| crystal | symmetry | system | functional | remark | result |
|---|---|---|---|---|---|
| NbI4⁺ → I⁺ + NbI3 in the gas phase | - | - | ωB97M-V//ωB97X-D3(BJ) | not checked against measurements; includes a large, rough spin-orbit shift; unsure, as CCSD(T) disagrees | ΔE of dissociation at 0 K 5.50 eV |
| F-for-O substitution in the TiN(111)/a-HfO2/TiN(111) stack (excess O: 5.2 nm⁻²) | - | 1.9 Å from the electrode's outer plane at interface 1, at a site bonded to 1 Hf + 3 Ti, 8.6×10¹³ per cm² | DFT (PBEsol) | one site in one model; the defect moves or rebonds away from this site | number of electrons transferred from the defect to the electrode (Bader) 0.20; net atomic charge of F from Bader analysis -0.81 e |
| Ir(111)-(2×2) with 0.25 ML of O in fcc sites | - | O atom (bonded to H and C, and to Ir of the surface) of intact adsorbed CF3COOH, coverage 0.98 per nm² | PBEsol ΔSCF on r2SCAN+rVV10 geometries | its lab check passed, but had no case like this; at best metastable, as a reacted form is lower; a bond of the surface opens | O 1s core-level binding energy (CLBE, Fermi-level reference, aligned to one measured peak) 531.56 eV |
| SiH(a) → H(a) + Si(a) on the Ru(0001) surface predosed with fluorine to a coverage of 11.8 atoms/nm² | - | 1.02 nm² cell | rev-vdW-DF2 | this method missed its lab check on clean surfaces' barriers; an adsorbed state may be short-lived; only an estimate, as no saddle converged | activation barrier relative to the adsorbed reactant 0.70 eV |
| reaction of adsorbed H2O with adsorbed Cl to form adsorbed HCl and adsorbed OH on the Al-terminated (100) facet of RuAl | - | - | RPBE//rev-vdW-DF2 | not checked against measurements | ΔE of reaction with adsorbates at infinite separation 0.89 eV |
| gaseous Y(OMe)⁺ | - | doublet, cation of: methoxoyttrium | ωB97X-D3(BJ) | - | zero-point energy 1.136 eV; lowest harmonic vibrational wavenumber 165 1/cm; highest vibrational frequency in the harmonic approximation 3174 1/cm |
| ZrO2 with the monoclinic P21/c structure, Ca acceptors on 3.12% of the cation sublattice, O-site vacancies (1.56%) providing charge compensation | - | stress-free, one quasi-random Zr31CaO63 cell | DFT (r2SCAN) | not checked against measurements | total energy relative to the ferroelectric orthorhombic phase (Pca21) -44.8 meV per formula unit |
| the aqueous reaction SiF(CH2SiH3)3 + H2O → SiH3(CH3) + SiF(OH)(CH2SiH3)2 | - | undissociated molecules at 1 mol/L in pure water, no explicit solvent | ωB97M-V/C-PCM//B3LYP-D4 | checked against only a few measurements | Gibbs free energy of reaction at 25 °C -104.1 kJ/mol |
| gaseous BCl2(NHtBu) | - | - | PBE0-D3(BJ) | - | electric dipole moment 3.25 D; HOMO level -7.85 eV; calculated HOMO–LUMO gap 7.50 eV; zero-point vibrational energy (ZPVE) 384.8 kJ/mol; standard molar entropy at 298 K 404 J/(mol K); harmonic frequency of the strongest IR band 1526 1/cm |
| single Li atom on freestanding 1H-MoTe2 monolayer with an Te divacancy formed by removing the top and bottom Te atoms of one column | - | - | rev-vdW-DF2 on r2SCAN+rVV10 geometries | the same calculation in r2SCAN+rVV10 missed its lab check | binding energy at the most stable site, relative to the free atom (positive = bound) 2.16 eV; ETS − E_free atom for penetration through the sheet -0.52 eV; energy at the most stable site relative to an adatom on the pristine sheet -0.83 eV; energy change from an adatom on the pristine sheet to the transition state for crossing the sheet 0.80 eV |
| Ta | Im-3m | free-standing 0.23 nm thick (110) film, 1 atomic layer | DFT (r2SCAN) | this method missed its lab check on elements' work functions | Φ 4.83 eV |
| wurtzite AlN alloyed with B and La at 4.17% and 4.17% of the cation sites, respectively | - | stress-free, one quasi-random Al44B2La2N48 cell, single domain | DFT (LDA) | not checked against measurements | elastic constant C11 359 GPa; elastic constant C12 144 GPa; elastic constant C13 117 GPa; elastic constant C33 354 GPa; elastic constant C44 102 GPa |